DFT results

We ran SevenNet-l3i5 (machine-learned potential) on Mg2C2O3Se3 (C2, no. 5) and found that its E_f is -0.94 eV atom⁻¹.

When marcasite FeTe2 (Pnnm, no. 58) is calculated with LDA, the E_f is -0.16 eV atom⁻¹. Experiment gives FeTe2 (Pnnm) a formation enthalpy of -17.2 kcal/mol (298 K).

When HfZrAlN3 (P3m1) is calculated with RPBE, the E_f is -1.28 eV atom⁻¹.

We ran PBE on MoCaTe2Cl (I-4m2, no. 119) (remark: doubtful: it includes the strain energy of another functional's geometry) and found that its E_f is -0.57 eV atom⁻¹.

When B3AlN2P2 (P3m1) is calculated with PBE (remark: doubtful: it includes the strain energy of another functional's geometry), the E_f is -0.47 eV atom⁻¹.

We ran LDA on B3P2Sb (Cmc21, no. 36) (remark: doubtful: it includes the strain energy of another functional's geometry) and found that its E_f is -0.07 eV atom⁻¹.

We ran PBEsol on beta-quartz GeO2 (P6222, no. 180) and found that its E_f is -1.53 eV atom⁻¹. In experiments on GeO2 (phase not stated), the formation enthalpy is -538 kJ/mol (298 K).

We ran PBEsol on NbBiO4 (P-4m2, no. 115) and found that its E_f is -1.94 eV atom⁻¹.

We ran PBE on Mg2LiPd3In2 (P-4m2) and found that its E_f is -0.59 eV atom⁻¹.

When Hf3Si3N8 (Pm, no. 6) is calculated with PBE (remark: doubtful: it includes the strain energy of another functional's geometry), the E_f is -1.06 eV atom⁻¹.

When rutile TiO2 (P42/mnm) is calculated with PBE (remark: doubtful: it includes the strain energy of another functional's geometry), the E_f is -2.99 eV atom⁻¹. Experimentally, it has a formation enthalpy of -218 kcal/mol (rutile, 298 K).

We ran LDA on InAuCs2I6 (Pmn21, no. 31) (remark: doubtful: it includes the strain energy of another functional's geometry) and found that its E_f is -1.06 eV atom⁻¹.

We ran PBEsol on PbGeSi14 (P-42m, no. 111) and found that its E_f is 0.09 eV atom⁻¹.

We ran PBE on Ni2RuMo3Si3 (P3m1, no. 156) and found that its E_f is -0.05 eV atom⁻¹.

When ordered InAs0.5Sb0.5 (P-4m2, no. 115) is calculated with PBE, the E_f is -0.16 eV atom⁻¹.

When Ge2BiSb3Te8 (Cm, no. 8) is calculated with r²SCAN, the E_f is 0.03 eV atom⁻¹.